Cd4O2TeSe (I-4); revTPSS (remark: doubtful: it includes the strain energy of another functional's geometry); energy of mixing from Cd2OSe and Cd2OTe in the I-42d structure 5.121 meV/atom